DFT results

## NaRh4Ga2Bi2 (P4/mmm)
r2SCAN results
density ρ: 9.42 g cm⁻³
decomposition energy ΔE_d (compound minus competing phases): 30 meV/atom
crystal binding energy relative to isolated atoms: 4.12 eV atom⁻¹
D(E_F): 0.30 per eV per atom

## FeB (P-6m2)
r2SCAN results
density ρ: 6.90 g cm⁻³
decomposition energy ΔE_d (compound minus competing phases): 332 meV/atom
crystal binding energy relative to isolated atoms: 5.35 eV atom⁻¹
D(E_F): 0.33 per eV per atom
measured: FeB (Pnma): density 6.75 g/cm³

## Y4N2Po3 (C2/m, no. 12)
r2SCAN results
incompressibility: 34 GPa

## AuTa3 (R-3m, no. 166), (10-11) face
r2SCAN results
surface energy γ: 2.25 J/m^2

## YNaCs2Br6 (P21/c, no. 14), (1 0 0) face
r2SCAN results
surface energy γ: 0.19 J/m^2

## Cs3Bi5O9 (P31m)
r2SCAN+rVV10 results
volume per atom: 28.9 A^3/atom

## ZrScLaBaO6 (R3, no. 146)
HSE06 results
calculated direct band gap: 5.69 eV
bandgap calculated with spin–orbit coupling (SOC): 5.65 eV
density ρ: 5.99 g cm⁻³
decomposition energy ΔE_d (compound minus competing phases): 40 meV/atom

## Ba4Li2CsAs3 (P-3m1, no. 164), (0001) face
r2SCAN+rVV10 results
surface energy γ: 0.18 J/m^2

## Ac2Si2S7 (Pc, no. 7)
r2SCAN results
modulus of elasticity in shear: 19 GPa
elastic modulus: 51 GPa

## GaSCl (P3m1, no. 156)
r2SCAN+D4 results
volume per atom: 23.5 A^3/atom

## InTa3Se6 (P-62m)
r2SCAN+rVV10 results
magnetization M: 0.00 Bohr magnetons per atom

## Sn16MoGe15Si31As (P1, no. 1)
r2SCAN results
incompressibility: 72 GPa

## RuTiB3 (R-3m, no. 166), (0001) face
r2SCAN results
surface energy γ: 2.33 J/m^2

## Ru3La8Si12 (P-6m2, no. 187)
r2SCAN results
magnetization M: 0.00 Bohr magnetons per atom

## ThP2O7 (Pa-3, no. 205)
HSE06 results
calculated energy gap: 7.34 eV

## InCa4O (Cmcm, no. 63), (0 1 0) face
r2SCAN+rVV10 results
E_vac − E_F: 2.99 eV